DFT results

formula  space group  case  method  remark  surface energy per unit area [J m-2]
HfNi2Si3 (001)  I4/mmm, No. 139  nonmagnetic calculation  DFT (r2SCAN)  -  1.98
gugiaite (Ca2BeSi2O7)  -  (201) face  DFT (r2SCAN)  -  1.17
MgHg2O3 (100)  Cmc21, No. 36  -  DFT (r2SCAN)  -  0.58
Hf2AuAl3  R-3m  (10-11) surface  DFT (r2SCAN)  -  1.77
sulvanite-type Cu3VTe4 (111)  -  -  DFT (r2SCAN)  may be polar  0.53
TaNbB  Cmcm  (131) surface  r2SCAN+rVV10  -  3.50
La4Ge2Bi (112)  I-42d, No. 122  -  DFT (r2SCAN)  -  0.89
YCuSb2 (201)  P4/nmm, No. 129  -  DFT (PBEsol)  -  0.96